[SevenNet-l3i5 (machine-learned potential)] (101) Ti4Ru5Ge surface (#123), 6.0 Å thin film: surface energy σ = 2.2 J m⁻²
[vdW-DF-cx] MgZrCo4 (#216): near-Fermi-level density of states (DOS, window half-width ≈ 0.4 eV) = 1.246 states/eV per atom, spin polarization around the Fermi energy = -46.56 %, largest single-site spin moment (m_max) = 0.991 μB